Simulation summary

According to RPBE on r²SCAN geometries, Ga dissolved in TiC (titanium(IV) carbide) (space group Fm-3m) (Δμ<sub>i</sub> ≤ 0 and vacancy E<sub>f</sub> ≥ 0 as the only bounds on the rich limits, no limits from other compounds) (remark: the same calculation in r2SCAN missed its lab check) has an equilibrium activation energy of diffusion by C vacancies, from its most stable site (Ti-rich) of 2.35 eV and an equilibrium activation energy of diffusion by C vacancies, from its most stable site (C-rich) of 2.85 eV.